Compound, Symmetry, Case, Theory, Remark, Defect formation energy [eV]
L12 Pt3Zn, Pm-3m, "neutral zinc antisite on the platinum site (Zn_Pt), Pt-rich environment, 32 atoms per supercell", PBEsol, -, 0.75
Au5CuSn6, C2/m, "neutral tin vacancy defect (Vac_Sn) (next to 6 Au), relative to the pure elements, supercell of 36 atoms", PBEsol, -, 1.42
In2AlSb2As, P3m1, "neutral In-on-Sb antisite (next to 3 Al and 1 In), 24-atom cell, from the pure elements", LDA, doubtful: it includes the strain energy of another functional's geometry, 1.71
LiAgTa2O6, R3, "neutral tantalum vacancy defect (Vac_Ta) (site 2 of 2), relative to the pure elements, supercell of 40 atoms", MACE-MPA-0+D3(BJ) (machine-learned potential), -, 13.33
L12 CoPd3, -, "neutral cobalt antisite on the palladium site (Co_Pd), Co-rich environment, 32 atoms per supercell", MACE-MPA-0 (machine-learned potential), -, 0.13
TiSnS3Se, P3m1, "neutral Se-on-S antisite (site 1 of 6), 36-atom cell, from the pure elements", r²SCAN+D3(BJ), -, 0.41
ordered Cd0.5Zn0.5S, P3m1, "neutral zinc vacancy defect (Vac_Zn), relative to the pure elements, supercell of 36 atoms", r2SCAN, doubtful, 4.46
Sn3Ge2SiN8, Pm, "neutral tin antisite on the germanium site (Sn_Ge) (site 2 of 2), relative to the pure elements, supercell of 28 atoms", PBE, -, 1.19
HfTa2C3, P-3m1, "neutral tantalum vacancy defect (Vac_Ta), relative to the pure elements, supercell of 24 atoms", PBE, -, 5.46
anatase HfO2, I41/amd, "neutral Hf interstitial, 30-atom cell, O-rich", SevenNet-l3i5+D3(BJ) (machine-learned potential), -, 15.13
BN, P-6m2, "neutral N vacancy (site 2 of 2), 36-atom cell, N-rich", optB88-vdW, doubtful: it includes the strain energy of another functional's geometry, 8.26
La2O2Se, P-3m1, "neutral O vacancy, 30-atom cell, from the pure elements", r2SCAN, doubtful: it includes the strain energy of another functional's geometry, 6.76
MnRh2O4, Fd-3m, "neutral rhodium antisite on the manganese site (Rh_Mn), relative to the pure elements, supercell of 28 atoms", r2SCAN, -, 3.87
quartz-type BeF2, P3121, "neutral beryllium vacancy defect (Vac_Be), Be-rich environment, 27 atoms per supercell", PET-OMat-S (machine-learned potential), -, 11.82
L12 TiZn3, -, "neutral zinc vacancy defect (Vac_Zn), Ti-rich environment, 32 atoms per supercell", PBEsol, -, 1.58
low-temperature Li3AsO4, -, "neutral oxygen vacancy defect (Vac_O) (site 3 of 3), relative to the pure elements, supercell of 32 atoms", MACE-MPA-0+D3(BJ) (machine-learned potential), -, 3.58